cuprite cuprous oxide, B interstitial by DFT (r2SCAN) (remark: this charge state isn't settled) → distance from the B atom to its nearest neighbour, O (charge +1) 1.29 Å, distance from the B atom to its nearest neighbour, O (charge 0) 1.34 Å
ZnInGaO4 [R3m], interstitial B by DD-RSH-CAM (remark: this charge state isn't settled) → distance from the B atom to its nearest neighbour, O (charge +3) 1.36 Å
wurtzite beryllium oxide, B interstitial by DD-RSH-CAM → distance from the B atom to its nearest neighbour, O (charge +1) 1.20 Å, distance from the B atom to its nearest neighbour, O (charge 0) 1.27 Å, distance from the B atom to its nearest neighbour, O (charge -1) 1.36 Å, distance from the B atom to its nearest neighbour, O (charge -3) 1.48 Å